DFT results

diamond (C), complex formed by a tin substitutional and a boron substitutional, charge 0, spin 1/2, about C3v symmetry, nucleus: B with 3 C at 1.54 Å and 1 Sn at 1.94 Å, part of the defect and with the most spin
functional: HSE06
remark: in a test radical the isotropic part was over 25% off the all-electron value
a_iso(¹¹B): 77.9 MHz
A_dip(¹¹B) (A∥ = A_iso + 2A_dip): 30.5 MHz

h-BN [P63/mmc], N on B's site, at the measured lattice, charge +1, spin 1/2, about D3h symmetry, nucleus: B with 3 N at 1.44 to 1.46 Å, 5.0 Å from the atom with the most spin, mean of 6 alike
functional: HSE06
remark: in a test radical the isotropic part was over 25% off the all-electron value
a_iso(¹¹B): -0.41 MHz
A_dip(¹¹B) (A∥ = A_iso + 2A_dip): 0.18 MHz